crystal; case; method; remark; d_TS(Nb-Cl), breaking bond [angstrom]; imaginary frequency of the transition state (magnitude, rigid slab) [cm⁻¹]; net Bader charge of the adsorbate at the transition state [e]; E_ZPE(TS) − E_ZPE(IS) [eV]
Cl elimination from adsorbed Nb(CH3)3Cl2 to adsorbed Nb(CH3)3Cl on Si-terminated NbSi2(10-12) already carrying 7.8 Cl/nm²; surface cell area 1.53 nm²; rev-vdW-DF2; "the layer has a lower arrangement that the search missed; the surface itself rearranges; the layer rearranges into a higher form than its reference, and a lower one may exist"; 3.23; 110; -0.56; 0.03